{"compound": "Ca2Ir2Ge2B", "space_group": "C2/m, no. 12", "method": "r2SCAN", "plasma frequency [eV]": 3.13, "rms Fermi velocity [×10⁵ m/s]": 5.41, "resistivity times mean free path [×10⁻¹⁶ Ω m²]": 31.2, "lowest plasma frequency [eV]": 1.79, "highest plasma frequency [eV]": 3.80, "resistivity times mean free path along best axis [×10⁻¹⁶ Ω m²]": 22.8}
{"compound": "LiTlF4", "space_group": "I4_1/a, no. 88", "method": "r2SCAN", "volume [Å³/atom]": 11.8}
{"compound": "Zn4Ga5Al2", "space_group": "C2/m, no. 12", "method": "r2SCAN", "permittivity at 633 nm (ε1)": -39, "permittivity at 633 nm (ε2)": 34}
{"compound": "Y2GeBr2", "space_group": "R-3m, no. 166", "method": "r2SCAN+rVV10", "mean electron mass [m_e]": 0.38}
{"compound": "Li3CeY2Te6", "space_group": "C2/m, no. 12", "method": "r2SCAN+rVV10", "energy above hull [meV/atom]": 7, "cohesive energy [eV/atom]": 4.27, "density [g/cm³]": 5.23, "formation energy with spin-orbit coupling [eV/atom]": -1.516}
{"compound": "KAgMoCl6", "space_group": "P-31c, no. 163", "method": "r2SCAN+U+rVV10", "quadrupole coupling size (Cl) [MHz]": 21.6, "highest NQR line (Cl) [MHz]": 11.5}
{"compound": "MgMnPt6", "space_group": "P4/mmm, no. 123", "method": "r2SCAN", "elastic constant (C11) [GPa]": 302, "elastic constant (C12) [GPa]": 174, "elastic constant (C13) [GPa]": 172, "elastic constant (C33) [GPa]": 301, "elastic constant (C44) [GPa]": 111, "elastic constant (C66) [GPa]": 114}
{"compound": "C6H4Ag2N4", "space_group": "P21/c", "method": "r2SCAN+rVV10", "bulk over shear modulus": 2.23, "longitudinal sound speed [km/s]": 4.65, "transverse sound speed [km/s]": 2.46, "mean sound speed [km/s]": 2.75, "Debye temperature [K]": 370, "minimum lattice thermal conductivity [W/(m K)]": 1.1}